First-principles data

[Boltzmann equation in the hybrid HSE06] spinel ZnCo2S4, temperature: 300: average lattice thermal conductivity at 300 K (HSE06) = 30.6 W/(m·K), lowest directional lattice thermal conductivity at 300 K from the Boltzmann transport equation with HSE06 = 30.64 W/(m·K), ratio of maximum to minimum directional lattice thermal conductivity at 300 K from the Boltzmann transport equation with HSE06 = 1.00, avg. phonon linewidth/frequency (300 K, BTE, HSE06) = 0.46 %, wave-like tunneling fraction of κL at 300 K from the Boltzmann transport equation with HSE06 = 1.10 %
[r²SCAN] SrPd4Cu5Zn4 in I4/mcm: B0 = 119 GPa
[r²SCAN] BaZnCl2F2 in Cmc2_1: atomic volume = 19.9 Å3/atom
[r²SCAN] ScZrZnGa3Al10 in P4mm: net magnetization = 0.00 μB/atom